[rev-vdW-DF2] α-cristobalite SiO2(101) with 4.9 single silanols per nm², band of the symmetric C-H stretch of CH3 bonded to N (one mode per cell) at the reacting site before the step O-Hf(NEtMe)(OH)2* + H2O → O-Hf(OH)3* + HNEtMe (earlier: Hf(NEtMe)4 binds at O-H and loses NEtMe as HNEtMe, then H2O replaces the grafted group's NEtMe with OH, releasing HNEtMe (twice)), 1.6 nm² cell (remark: not checked against measurements): integrated IR absorption intensity per cell, polarised along the surface normal = 42 km/mol